Simulation summary

Calculations on dissolved Mo in ZrSi2 in Cmcm (rich limits set by the pure elements or spontaneous vacancies, ignoring other compounds) with optB86b-vdW on r2SCAN geometries (remark: the same calculation in r2SCAN missed its lab check; this route is in doubt) yield an equilibrium activation energy Q for diffusion via Zr vacancies in the Zr-rich limit, measured from its lowest-energy site of 9.08 eV and a Si-rich equilibrium activation enthalpy of diffusion via V_Zr, with its most stable site as the zero of energy of 5.74 eV.